First-principles data

wurtzite GaN (P63mc), W on Ga's site, charge +2, spin 1/2, about Cs symmetry, nucleus: Ga with 4 N at 1.91 to 2.06 Å, 3.2 Å from the atom with the most spin, mean of 2 alike
functional: r2SCAN on HSE06 geometries
remark: the isotropic part lacks core polarization; in a test radical the isotropic part was over 25% off the all-electron value
isotropic ⁶⁹Ga hyperfine coupling a: 35.6 MHz
axial ⁶⁹Ga hyperfine coupling b (A∥ = a + 2b): 1.24 MHz